Simulation summary

Calculations on the initial uptake of tricarbonyl(trimethylenemethane)ruthenium after the inhibitor butanethiol (100 Pa; a full layer wherever it stays) on bare C54-TiSi2(001) versus amorphous SiO2 with 4.1 OH per nm² (precursor at 10 Pa) with transition-state theory on r2SCAN+rVV10 (no better than guessing on published processes) (remark: this method missed its lab check on sticking probabilities; first steps on ideal surfaces, not a film's selectivity; one patch of a glass that a learned potential made; the limits are for a further step that takes 1 s or no time; the reference surface relaxed to a lower form; the slab has a lower form; this approach missed its lab check on selectivity; uptake on TiSi2(001) is rough) yield a log₁₀ of uptake rate on TiSi₂(001) over SiO₂ (lower limit, 250 °C) of -31.6, a log₁₀ of uptake rate on TiSi₂(001) over SiO₂ (lower limit, 350 °C) of -26.6, an upper bound on log10(r_TiSi₂(001)/r_SiO₂) at 250 °C of -30.1 and an upper bound on log10(r_TiSi₂(001)/r_SiO₂) at 350 °C of -23.3.